First-principles data

Formula	Symmetry	System	Theory	Remark	Highest zone-center phonon [cm⁻¹]
BiAlPAs	R3m	-	PET-OMat-S (machine-learned potential)	without LO-TO splitting	406
CuAu-ordered InGaSb2	P-4m2	-	rSCAN	without LO-TO splitting	215
CuAu-ordered Al₀.₅Ga₀.₅N	P4̄m2	+2% biaxial strain in the (001) plane, other dimensions held	PET-MAD-S 1.6+D3(BJ) (machine-learned potential)	without LO-TO splitting	670
Zn₂Ge	Fm3̄m	-	PBEsol	without LO-TO splitting	167